Simulation summary

Formula & Symmetry & System & experiment & Method & Remark & Result \\
\hline
LiAgS & Cmcm & (100) face, film thickness 9.0 Å & - & LDA & - & average nearest-neighbor distance ⟨d$_{NN}$⟩ 2.347 Å; slab thickness d between the centres of the outermost atoms 7.131 Å; separation of the closest pair of atoms 2.322 Å \\
In4GaAlN6 & P3m1 & neutral N vacancy (site 6 of 6), 36-atom cell & - & GGA-PBEsol & - & average displacement of first-nearest-neighbor atoms away from the defect site -0.097 Å; maximum host-atom displacement 0.149 Å \\
IrMnSi & Pnma & (010) face, film thickness 5.8 Å & - & PET-OMat-S (machine-learned potential) & - & surface energy 2.2 J/m^2 \\
PtSn$_{3}$S$_{3}$Se$_{3}$Te$_{2}$ & Pm & - & - & MACE-MPA-0 (machine-learned potential) & doubtful: it relaxed to a cell whose proportions differ from the given one's by over 8% & maximum zone-centre vibrational frequency of the computational cell 303.1 cm^-1 \\
Lu2TaNbO8 & P2 & - & - & SevenNet-0 (machine-learned potential) & doubtful: it relaxed to a cell whose proportions differ from the given one's by over 8% & Voigt–Reuss–Hill shear modulus 50.60 GPa; Young's modulus (Voigt–Reuss–Hill average) 132.4 GPa; ν$_{VRH}$ 0.309; longitudinal wave velocity of the polycrystalline aggregate 4.713 km/s; shear sound speed (polycrystalline) 2.479 km/s; elastic Debye temperature θ$_{D}$ 354.3 K \\
silica & P1 & neutral point defect $\mathrm{H_{i}}$, supercell size: 24 atoms & - & GGA-PBEsol & - & maximum host-atom displacement 0.006 Å \\
Si$_{2}$CGe & Pmn2$_{1}$ & (100) face, film thickness 8.6 Å & - & PET-OMat-S (machine-learned potential) & - & surface energy 1.0 J/m^2 \\
Ag & Fm-3m & (001) surface, 10.1 Å film & Ag (Fm-3m): mean surface energy = 1.12 J/m² (at the melting point) & r²SCAN & - & surface energy 1.0 J/m^2 \\